Simulation summary

Within r2SCAN, cubic LiSr2IrH6 in Fm-3m is found to have a density ρ of 5.44 g/cm³, an energy above the convex hull of competing phases of 117 meV atom⁻¹, a cohesive energy of the solid of 3.17 eV atom⁻¹ and a total DOS at the Fermi energy of 0.32 per eV per atom.
Within r2SCAN, orthorhombic Ca(SCN)2 (calcium thiocyanate) in Immm is found to have a density ρ of 1.95 g/cm³ and a cohesive energy of the solid of 5.15 eV atom⁻¹.